PET-MAD-S 1.6 (machine-learned potential) gives CdMg3S2Te2 (Pm) (+0.75% biaxial strain in the (001) plane) an E_strained − E_unstrained of 0.853 meV per atom and an average in-plane normal stress (+ tensile, − compressive) of 0.612 GPa. PET-OMat-S+D3(BJ) (machine-learned potential) predicts that RbNaZnS2 (C2/c) (+5.4% shear strain between [010] and [100]) has an E_strained − E_unstrained of 3.321 meV per atom and a shear stress τ of 0.786 GPa.